Computed values

PbZnCoF6 [P-31c] / r2SCAN+U / me* (DOS) 3.4 mₑ / effective density of states at the conduction band edge at 300 K 1.6e+20 per cm³ / energy separation to the next conduction band of the same spin 0.00 eV / energy of the opposite-spin conduction band minimum above the CBM 0.21 eV / effective mass (holes) 4.5 mₑ / hole DOS mass mdh 3.8 mₑ
NaInSn2Br8 [P2/m] / r2SCAN+rVV10 / me* (DOS) 2.4 mₑ / effective density of states at the conduction band edge at 300 K 9.2e+19 per cm³ / energy offset of the second conduction band from the first 1.43 eV / effective mass (holes) 0.78 mₑ / hole DOS mass mdh 1.1 mₑ / VB effective density of states at 300 K 3e+19 per cm³
Li2TlReCl8 [P-1] / r2SCAN+rVV10 / me* (DOS) 3.1 mₑ / effective density of states at the conduction band edge at 300 K 1.4e+20 per cm³ / energy separation to the next conduction band of the same spin 2.23 eV / energy of the opposite-spin conduction band minimum above the CBM 0.74 eV / effective mass (holes) 0.66 mₑ / hole DOS mass mdh 1.9 mₑ
åkermanite-type Ba2CoGe2O7 / r2SCAN+U / me* (DOS) 0.43 mₑ / effective density of states at the conduction band edge at 300 K 7.2e+18 per cm³ / energy separation to the next conduction band of the same spin 1.11 eV / effective mass (holes) 24 mₑ / hole DOS mass mdh 15 mₑ / VB effective density of states at 300 K 1.4e+21 per cm³
K2PbPuCl8 [Pmmm] / r2SCAN+rVV10 / me* (DOS) 6.0 mₑ / effective density of states at the conduction band edge at 300 K 3.7e+20 per cm³ / energy separation to the next conduction band of the same spin 0.06 eV / energy of the opposite-spin conduction band minimum above the CBM 1.14 eV / effective mass (holes) 2.8 mₑ / hole DOS mass mdh 2.5 mₑ
Ba2BiInO6 [Pn-3] / r2SCAN meta-GGA / me* (DOS) 0.27 mₑ / effective density of states at the conduction band edge at 300 K 3.5e+18 per cm³ / energy offset of the second conduction band from the first 3.07 eV / effective mass (holes) 2.2 mₑ / hole DOS mass mdh 4.9 mₑ / VB effective density of states at 300 K 2.7e+20 per cm³
Li2Al2Te3Se [C2] / r2SCAN+rVV10 / me* (DOS) 0.38 mₑ / effective density of states at the conduction band edge at 300 K 5.8e+18 per cm³ / energy offset of the second conduction band from the first 0.56 eV / effective mass (holes) 0.83 mₑ / hole DOS mass mdh 1.5 mₑ / VB effective density of states at 300 K 4.6e+19 per cm³
RbSr2AtO6 [R-3] / r2SCAN meta-GGA / me* (DOS) 0.78 mₑ / effective density of states at the conduction band edge at 300 K 1.7e+19 per cm³ / energy offset of the second conduction band from the first 3.38 eV / effective mass (holes) 4.9 mₑ / hole DOS mass mdh 9.1 mₑ / VB effective density of states at 300 K 6.9e+20 per cm³